Computed values

GGA-PBEsol gives Hf4TeS in Amm2 a near-Fermi-level density of states (DOS, window half-width ≈ 0.4 eV) of 0.429 states/eV per atom.

vdW-DF-cx predicts that tellurium-site bismuth (site 3 of 3) in trigonal Hf₃ZrS₅Te₃ in P3m1, #156 (1 out of 12) has a near-Fermi-level density of states (DOS, window half-width ≈ 0.4 eV) of 0.257 states/eV per atom.

GGA-PBEsol gives a neutral Nb vacancy (site 4 of 4) in TiNb4TaC6 in P1 (36-atom cell) (remark: doubtful: it relaxed to a cell whose proportions differ from the given one's by over 8%) a near-Fermi-level density of states (DOS, window half-width ≈ 0.4 eV) of 0.306 states/eV per atom.

WC gives cubic manganese aluminum in Pm3̄m, #221 a near-Fermi-level density of states (DOS, window half-width ≈ 0.4 eV) of 0.967 states/eV per atom, a spin polarisation near the Fermi level of -77.14 % and a largest on-site spin moment of 1.772 Bohr magnetons. Measurements on MnAl (τ, P4/mmm) find an ordered moment of 1.94 μB (for Mn).

GGA-PBEsol predicts that indium-site gallium (next to 3 Ag and 9 In) in trigonal Ag₃In₄Sn in P3m1, #156 (1 out of 16) (remark: doubtful) has a near-Fermi-level density of states (DOS, window half-width ≈ 0.4 eV) of 0.364 states/eV per atom.

r²SCAN gives a neutral zinc monovacancy in tetragonal Y₂CoZn in P4/mmm, #123 (simulation box of 32 atoms) a near-Fermi-level density of states (DOS, window half-width ≈ 0.4 eV) of 0.622 states/eV per atom, a spin polarisation near the Fermi level of 5.38 %, a net magnetic moment of the simulation cell (spin only) of 6.406 Bohr magnetons and a largest on-site spin moment of 1.552 Bohr magnetons.

GGA-PBEsol predicts that Cu substituting for Mg in MgHfZn2 in Fm-3m (1 in 8) has a near-Fermi-level density of states (DOS, window half-width ≈ 0.4 eV) of 0.316 states/eV per atom.

HSE predicts that a neutral tin monovacancy in cubic Ag₄SnBi in F4̄3m, #216 (simulation box of 24 atoms) has a near-Fermi-level density of states (DOS, window half-width ≈ 0.4 eV) of 0.303 states/eV per atom.